According to HSE06 ΔSCF on r2SCAN+rVV10 geometries, a Hf atom (in C2H10HfN3; bonded to 3 N, and to 3 N of the surface) of the adsorbed product of the step N-Hf(NH2)(NMe2)2* + NH3 → N-Hf(NH2)2(NMe2)* + HNMe2 (earlier: Hf(NMe2)4 binds at N-H and loses NMe2 as HNMe2, then NH3 replaces the grafted group's NMe2 with NH2, releasing HNMe2) on Si3N4(0001) (β phase, NH2: 6.0 nm⁻², NH: 6.0 nm⁻²) (coverage 0.67 per nm²) (remark: not checked against measurements; the product may have lower forms; less sure for a transition metal in a compound) has a Hf 4f7/2 binding energy shift relative to Hf bonded to 4 N in gas-phase Hf(NMe2)4 of -1.04 eV.
At the HSE06 on r2SCAN geometries level, an O atom (bonded to 1 In, 1 Ga and 1 Zn; 2.88 Å from the defect) at an O vacancy holding two H (charge 0; as two H on metals; the missing O was bonded to 2 In, 1 Ga and 1 Zn; nearest metals In at 1.6 Å, Ga at 1.8 Å, Zn at 2.7 Å, In at 3.3 Å and Ga at 3.8 Å) in amorphous indium gallium zinc oxide with an atomic ratio of In:Ga:Zn = 1:3:2 (remark: such values missed their lab check; a learned potential made the glass; the structure isn't a minimum in HSE06; includes a lasting rearrangement of the glass) shows a C_Q(¹⁷O) of 4.79 MHz.
According to RPA+rSE@PBEsol//r2SCAN+rVV10, pyridine adsorbed on bare anatase TiO2(101) (coverage 0.86 per nm², intact) (remark: this method missed its lab check) has an E_ad (negative values indicate attraction to the surface) of -1.49 eV.
According to r2SCAN+rVV10//rev-vdW-DF2, the reaction Ru(EtCp)(dmpd)* → Ru(dmpd)* + (EtCp)* on Ru(0001) (dmpd: 2,4-dimethylpentadienyl) (remark: this method puts whole depositions too far uphill; an adsorbed state has a lower form, perhaps behind a barrier) has a ΔE_rxn (species adsorbed separately) of -2.73 eV.
At the HSE06 ΔSCF on r2SCAN geometries level, an O atom (neighbours Zn at 1.93 Å (which has 4 O), In at 2.05 Å (4 O), In at 2.21 Å (5 O), In at 2.59 Å (5 O); 3.42 Å from the defect) at an O vacancy holding one H (charge +1; as H on metal; the missing O was bonded to 2 In and 1 Ga; nearest metals In at 2.1 Å, In at 2.2 Å, Ga at 2.9 Å, Zn at 3.8 Å and Zn at 4.1 Å) in underdense amorphous InGaZnO4 of density 5.53 g/cm³ (remark: not checked against measurements; a learned potential made the glass; without the cell's charged background, about 0.2 eV higher per unit of positive charge) shows a ΔE_B(O 1s) with respect to the pristine-film O average of -0.36 eV.
At the PBEsol + Boltzmann transport with electron-phonon scattering level, alpha-LiBi (remark: the same calculation in r2SCAN missed its lab check) shows a phonon-limited electrical resistivity along a at 295 K of 7.50 μΩ·cm, a phonon-limited electrical resistivity along c at 295 K of 19.3 μΩ·cm, a phonon-limited ρ (295 K, from direction-averaged σ) of 9.42 μΩ·cm and an EMFP at 295 K (ρλ product / phonon-limited resistivity) of 9.98 nm.
At the DFT-r2SCAN level, migration of the hydrogen interstitial in cubic WN (Pm-3m) (remark: not checked against measurements) shows an activation barrier for 3D migration neglecting zero-point vibrational energy of 1.84 eV and a zero-point-corrected energy barrier to three-dimensional migration of 1.79 eV.
According to HSE06 ΔSCF on r2SCAN+rVV10 geometries, the dimerized (100) surface of Si0.5Ge0.5 with (2×1) periodicity and one hydrogen atom adsorbed on each dimer atom (remark: one random arrangement of the alloy) has an E_B(Si 2p3/2) (interior site ~4 Å deep, E_vac = 0, calibrated to one experimental line) of 104.00 eV.
According to DFT-HSE06, a vacancy of Be next to a vacancy of O in wurtzite BeO (P63mc) (in its lowest form at each charge) (remark: not checked against measurements) has a shift of the defect formation energy on -1.5% hydrostatic volume change, q = -1, Fermi level pinned at the valence band maximum of 54 meV, a shift of the defect formation energy on +1.5% hydrostatic volume change, q = -1, Fermi level pinned at the valence band maximum of -67 meV, a formation enthalpy change of the defect in charge state -1 with -2% equibiaxial strain in the (001) plane, Fermi energy at the valence-band edge of 65 meV, a formation enthalpy change of the defect in charge state -1 with +2% equibiaxial strain in the (001) plane, Fermi energy at the valence-band edge of -288 meV, a strain-induced shift in formation energy for the lowest-energy defect orientation, uniaxial stress along [100], -1% strain, q = -1, E_F = E_VBM of 23 meV and a strain-induced shift in formation energy for the lowest-energy defect orientation, uniaxial stress along [100], +1% strain, q = -1, E_F = E_VBM of -55 meV.
According to ωB97M-V//ωB97X-D3(BJ), the gas-phase dissociative ionization e⁻ + SiCpMe2 → SiCpMe + CH3⁺ + 2 e⁻ (remark: not checked against measurements) has a thermodynamic threshold (T = 0 K) of 11.75 eV.
At the PBEsol ΔSCF on r2SCAN+rVV10 geometries level, an O atom (in C4H10AlO; bonded to C and Al) of the adsorbed product of the step Si-H* + AlMe2(OiPr) → Si-AlMe(OiPr)* + CH4 on hydrogen-passivated Si(100)-2×1 surface with a single H on every dimer atom (coverage 0.85 per nm²) (remark: not checked against measurements; the product may have lower forms) shows an O 1s CLS vs. the central O of C–O–Al in gaseous Me2AlOiPr of -1.05 eV.
According to DFT-r2SCAN, the perfect dislocation of pure screw character in cubic Ge (Fd-3m) (Burgers vector 1/2⟨110⟩, line along ⟨110⟩, lowest core structure found, dipole array with cores 20 Å apart) (remark: not checked against measurements; the cell has little or no gap, so it may not be converged) has a min. core bond angle of 88 ° and a maximum bond angle at the dislocation core of 127 °.
According to LAK on r2SCAN geometries, Sn-doped GaN (P63mc, 2.08% of Ga sites substituted, 9.2×10²⁰ cm⁻³) (periodic array of neutral dopants, at the undoped r2SCAN lattice, no spin-orbit coupling) (remark: the same calculation in HSE06 missed its lab check) has a m_opt,∥c (undoped host, RBA, matched electron concentration) of 0.390 mₑ and a free-carrier optical mass for light polarized perpendicular to c (rigid-band host, equal electron concentration) of 0.437 mₑ.
At the RPBE level, Co on the Mo site at the (112)[1-10] symmetric tilt grain boundary in C11b MoSi2 (one solute atom per 0.82 nm²) (remark: not checked against measurements) shows an impurity segregation energy at the most favourable site with respect to a substitutional lattice site in bulk MoSi2 (negative = exothermic) of -0.61 eV.
According to r2SCAN+rVV10, the reaction O-H* + CoCp(CO)2 → O-Co(CO)2* + CpH (CoCp(CO)2 = dicarbonyl(cyclopentadienyl)cobalt) on Cu2O(100) with 5.6 bridging OH/nm² (model of native copper oxide) (1.43 nm² cell) (remark: its electronic state is in doubt) has a Bader net atomic charge of the reacting O at the saddle point of -1.11 e, a Bader net atomic charge of the reacting H at the saddle point of 0.40 e and a Bader net atomic charge of the reacting Co at the saddle point of 0.77 e.
At the rev-vdW-DF2 level, O-precovered Rh(211) (5.6 O per nm²) with adsorbed CHC(C)O (1.07 nm² cell) (remark: the search may have missed a lower arrangement of the layer) shows a q_Bader(ads) of -0.48 e, a Δφ on adsorption of 0.32 eV and a highest-frequency harmonic mode of the adsorbate of 2984 cm⁻¹.